When fluorite-type AuGa2(111) surface (thickness t = 14.1 Å) is calculated with PBEsol+D3, the electronic density of states near the Fermi level (within about 0.2 eV) is 0.379 states/eV per atom.
We ran GGA-PBEsol on tetragonal VAl(110) surface (P4/mmm, no. 123) (thickness t = 11.3 Å) and found that its electronic density of states near the Fermi level (within about 0.2 eV) is 0.721 states/eV per atom.
When orthorhombic Cu3Al (Pmmn, no. 59) is calculated with LDA (remark: doubtful: it includes the strain energy of another functional's geometry), the formation energy per atom is -0.18 eV/atom. In the lab, Cu3Al (phase not stated) shows a formation enthalpy of -16.8 kcal/mol (298 K).
We ran GGA-PBEsol on the Ga_Ti defect in cubic TiSnO4 (F-43m, no. 216) (1 of 4 replaced) and found that its cell parameter a is 8.609 Å, its average nearest-neighbor distance at the 4-coordinate dopant site is 1.804 Å and its change in cell volume per atom is 0.041 %.
We ran HSE06@PBE on monoclinic Si(100) surface (C2/m, no. 12) (film thickness: 10.4 Å, termination: H) and found that its ionisation energy is 5.21 eV.
When rhombohedral CsICl2(11-20) surface (R-3m, no. 166) (thickness t = 12.0 Å) is calculated with PET-MAD-S 1.6 (machine-learned potential), the surface energy σ is 0.08 J/m².
We ran rSCAN on the Ga_Si defect (site 1 of 2) in monoclinic ordered Pt2Ge0.25Si0.75 (C2/m, no. 12) (11.1% Ga doping) and found that its electronic density of states near the Fermi level (within about 0.4 eV) is 0.274 states/eV per atom.
We ran r2SCAN+rVV10 on the Al_As^{0} defect (site 4 of 6) in rhombohedral Al7PAs6 (R3m, no. 160) (56-atom host supercell) (remark: doubtful) and found that its total spin moment ms of the cell is 0.500 μ_B and its largest local magnetic moment (spin contribution) is 0.067 μ_B.
We ran r2SCAN+rVV10 on tetragonal Ru4RhCoAl6 (P4mm, no. 99) and found that its electronic density of states near the Fermi level (within about 0.4 eV) is 0.487 states/eV per atom.
When rhombohedral ordered ZnSe0.2Te0.8(11-20) surface (R3m, no. 160) (thickness t = 6.4 Å) is calculated with GGA-PBEsol, the ionisation energy is 5.29 eV.
We ran GGA-PBE on In substituting for Sn in Au5Sn (R32) (1 in 4) and found that its electronic density of states near the Fermi level (within about 0.4 eV) is 0.294 states/eV per atom.
We ran AM05 on the (11-20) surface of Cd2SSe (R3m) (4.2 Å film) and found that its electron affinity is 3.63 eV.
We ran GGA-PBE on trigonal Al3SbAs2 (P3m1, no. 156) and found that its formation energy per atom is -0.34 eV/atom.
We ran GGA-PBE on the (111) surface of Cd (Fm-3m) (17.7 Å film) (remark: doubtful: it includes the strain energy of another functional's geometry) and found that its surface energy σ is 0.25 J/m². In the lab, Cd (phase not stated) shows a mean surface energy of 0.67 J/m² (573 K).
We ran r2SCAN+D3(BJ) on the Bi_Te defect (next to 3 Zr) in trigonal ordered Hf0.5Zr0.5SeTe (P3m1, no. 156) (25% Bi doping) and found that its cell parameter a is 3.820 Å, its cell length c is 13.30 Å, its average nearest-neighbor distance at the 3-coordinate dopant site is 3.150 Å and its change in cell volume per atom is -0.559 %.
When a sheet of InGaSSe (R3m) (2 layers) is calculated with r2SCAN+D4 (remark: doubtful), the electron affinity is 4.44 eV.